SrTiO3 (R-3) by DFT (r2SCAN) → largest normal-mode wavenumber at the simulation cell's Brillouin-zone center 701.4 cm-1
ordered InAlTe2.5S0.5 (Cm) by HSE06+D3(BJ) → largest normal-mode wavenumber at the simulation cell's Brillouin-zone center 418.5 cm-1
Na3Ir3Se5S (Cm) by hybrid DFT (HSE06) → largest normal-mode wavenumber at the simulation cell's Brillouin-zone center 313.2 cm-1, excess enthalpy over a mechanical mixture of R-3m NaIrS2 and R-3m NaIrSe2 6.175 meV per atom
Ba3SrSn8 (Pmn21) by DFT (PBEsol) → largest normal-mode wavenumber at the simulation cell's Brillouin-zone center 181.9 cm-1, excess enthalpy over a mechanical mixture of Pnma BaSn2 and Pnma SrSn2 -4.126 meV per atom
TiWRhGa (Imm2) by MACE-MPA-0 (machine-learned potential) → largest normal-mode wavenumber at the simulation cell's Brillouin-zone center 246.0 cm-1
Rb2Cd2F4BrCl (I4mm) by DFT (r2SCAN) → largest normal-mode wavenumber at the simulation cell's Brillouin-zone center 425.7 cm-1, excess enthalpy over a mechanical mixture of P4mm RbCdF2Cl and P4mm RbCdF2Br 2.852 meV per atom
YGaTe3 (Cmc21) by HSE06+D3(BJ) → largest normal-mode wavenumber at the simulation cell's Brillouin-zone center 234.8 cm-1
Li3SO4F (P-43m) by DFT (PBEsol) → largest normal-mode wavenumber at the simulation cell's Brillouin-zone center 1114 cm-1
KAgO2 (Cmcm) by DFT (r2SCAN) → largest normal-mode wavenumber at the simulation cell's Brillouin-zone center 594.8 cm-1
Au2MnGeSe4 (I-42m) by PET-OMat-S (machine-learned potential) → largest normal-mode wavenumber at the simulation cell's Brillouin-zone center 215.1 cm-1
Li2AgCu2 (I4/mmm) by PET-MAD-S 1.6 (machine-learned potential) → largest normal-mode wavenumber at the simulation cell's Brillouin-zone center 415.1 cm-1
OsHBr6 (C2/m), at 8 GPa by rVV10 → largest normal-mode wavenumber at the simulation cell's Brillouin-zone center 1025 cm-1, largest local magnetic moment (spin contribution) 0.993 μB
RbP3 (I4/mcm) by DFT (r2SCAN) → largest normal-mode wavenumber at the simulation cell's Brillouin-zone center 821.6 cm-1
Cs2Na3LiF6 (C2) by r²SCAN+D3(BJ)-ATM → largest normal-mode wavenumber at the simulation cell's Brillouin-zone center 423.2 cm-1, excess enthalpy over a mechanical mixture of Immm CsNa2F3 and Immm CsLi2F3 6.454 meV per atom
IrSbTe (Pmn21) by DFT (r2SCAN) → largest normal-mode wavenumber at the simulation cell's Brillouin-zone center 222.8 cm-1
ordered In0.5Ga0.5S0.5Te0.5 (P1) by r²SCAN+D3(BJ) → largest normal-mode wavenumber at the simulation cell's Brillouin-zone center 306.0 cm-1
Sr2CaO3 (P-3m1) by DFT (r2SCAN) → largest normal-mode wavenumber at the simulation cell's Brillouin-zone center 477.3 cm-1
TiVWCo (Imm2) by SevenNet-0 (machine-learned potential) → largest normal-mode wavenumber at the simulation cell's Brillouin-zone center 270.3 cm-1
SrPtSb-type BaPtAs by PET-MAD-S 1.6 (machine-learned potential) → largest normal-mode wavenumber at the simulation cell's Brillouin-zone center 205.5 cm-1
ordered Cs0.75Rb0.25Br2 (Cm) by DFT (r2SCAN) → largest normal-mode wavenumber at the simulation cell's Brillouin-zone center 208.9 cm-1, excess enthalpy over a mechanical mixture of C2/m CsBr2 and C2/m RbBr2 2.392 meV per atom
Mg3Zn3S2Se2Te2 (P1) by DFT (r2SCAN) → largest normal-mode wavenumber at the simulation cell's Brillouin-zone center 350.6 cm-1, excess enthalpy over a mechanical mixture of Cm Zn3SSeTe and Cm Mg3SSeTe 32.05 meV per atom
Sr2Au2Sn (C2/m) by SevenNet-l3i5 (machine-learned potential) → largest normal-mode wavenumber at the simulation cell's Brillouin-zone center 107.6 cm-1
K2PbI4 (C2/m) by hybrid DFT (HSE06) → largest normal-mode wavenumber at the simulation cell's Brillouin-zone center 109.1 cm-1
BaGa2Te4 (P4/nbm) by DFT (PBEsol) → largest normal-mode wavenumber at the simulation cell's Brillouin-zone center 233.8 cm-1, Hill shear modulus 13.59 GPa, VRH-averaged elastic modulus E 34.39 GPa, second-order elastic constant C11 38.72 GPa, second-order elastic constant C12 15.41 GPa, second-order elastic constant C13 14.18 GPa